Ni5Cu7 [Pmm2] / vdW-DF2 (remark: doubtful: the run may have ended in a false, metastable or unconverged electronic or spin state) / spin polarisation of the electronic states near the Fermi level: -8.39 % / maximum local spin moment: 0.207 μB
Cd2SnSiAs4 [I-4], (100) face, d_slab = 14.9 Å / PET-OMat-S (machine-learned potential) / E_surf: 0.54 J/m²